Computed values

elemental silicon (Fd-3m), periodically ordered alloy containing 1 C_Si per 8 Si lattice sites, charge-neutral Si7C cell with P-43m symmetry, sheared on the (111) plane in the [11-2] direction, remaining stresses relaxed to zero by RPBE (remark: not checked against measurements; earlier instabilities weren't tested) => τ_ideal (true shear stress, first peak) 7.08 GPa, γ_eng at τ_peak 24.5 %, Δτ_ideal/τ_ideal(pure host) -9.2 %
niobium(III) nitride (Fm-3m), under (001)[110] shear, all other stress components relaxed by RPBE (remark: the same calculation in r2SCAN missed its lab check; in r2SCAN the structure is unstable, or nearly so, even before it's strained; another distortion may set in much earlier; earlier instabilities weren't tested) => τ_ideal (true shear stress, first peak) 26.6 GPa